Calculated properties

F on S's site in free-standing monolayer WS2 (2H) under 2% biaxial tension was studied in dielectric-dependent range-separated hybrid r2SCAN (remark: a charge is only barely stable), where its highest stable charge equals 1 e and its lowest stable charge equals -1 e.
Li_{i} in 2H-MoTe2 was studied in DD-RSH-CAM (remark: a lower state may be missing; this method missed its lab check), where its highest stable charge equals 1 e and its lowest stable charge equals 0.00 e.
N_{i} in rhombohedral Bi3SbTe6 (R-3m) (ordered alloy) was studied in HSE (remark: a lower state may be missing; a further charge may be stable; this method missed its lab check), where its highest stable charge equals 0.00 e and its lowest stable charge equals -1 e.
Ag_{Mg} in tetragonal MgZnSe2 (P-4m2) (ordered alloy) was studied in HSE (remark: a lower state may be missing; a further charge may be stable), where its highest stable charge equals 1 e and its lowest stable charge equals -1 e.